Simulation summary

[r2SCAN+rVV10] amorphous HfO₂ surface with an F coverage of 6.7 nm⁻², ligand transfer F* + Ga(NMe2)3 → NMe2* + GaF(NMe2)2, which hands NMe2 to a top Hf atom (originally bonded to 5 F and 1 O), 1.19 nm² cell (remark: one patch of a glass that a learned potential made; the surface is metastable, as it has a lower form): transition-state Bader charge of the reacting Hf atom = 2.76 e, transition-state Bader charge of the reacting F atom = -0.76 e, transition-state Bader charge of the reacting Ga atom = 1.77 e, transition-state Bader charge of the reacting N atom = -1.24 e